{"compound": "γ-trigermanium tetranitride", "method": "PW91", "calculated bandgap [eV]": 2.15}
{"compound": "ZrSnO4", "space_group": "P-3m1", "system": "+1.5% biaxial strain in the (0001) plane", "method": "HSE06@PBE", "calculated bandgap [eV]": 3.28}
{"compound": "tetragonal MgCdTe2", "space_group": "P-4m2", "method": "HSE06", "calculated bandgap [eV]": 2.32}
{"compound": "Zn4Ta2O9", "space_group": "P-3c1", "system": "+2% biaxial strain in the (10-10) plane", "method": "LDA", "calculated bandgap [eV]": 3.03}
{"compound": "NaMnAs", "space_group": "P4/nmm", "system": "+2.4% biaxial strain in the (110) plane, other dimensions held", "method": "PBE", "calculated bandgap [eV]": 0.31}
{"compound": "B2AsSb", "space_group": "R3m", "method": "LAK", "calculated bandgap [eV]": 1.16}
{"compound": "hexagonal MgY2Te4", "space_group": "P-6m2", "method": "LDA", "calculated bandgap [eV]": 0.89}
{"compound": "wurtzite magnesium selenide", "method": "HSE06@PBE", "calculated bandgap [eV]": 3.44, "experiment": "MgSe (zinc blende, F-43m): band gap 4.05 eV (300 K)"}
{"compound": "antifluorite dimagnesium stannide", "space_group": "Fm-3m", "system": "at 1 GPa", "method": "PW91", "calculated bandgap [eV]": 0.00, "experiment": "Mg2Sn (antifluorite, Fm-3m) at ambient pressure: band gap 0.21 eV (298 K)"}
{"compound": "tetragonal MgZnF4", "space_group": "I4_1/amd", "method": "PBE+D3", "calculated bandgap [eV]": 4.63}
{"compound": "orthorhombic W5GeSi9", "space_group": "Fmm2", "system": "-2.4% uniaxial strain along [010], other dimensions held", "method": "PBE", "calculated bandgap [eV]": 0.00}
{"compound": "gallium monotelluride", "system": "two-dimensional (2D) nanosheet", "method": "PBEsol+D3", "calculated bandgap [eV]": 1.39}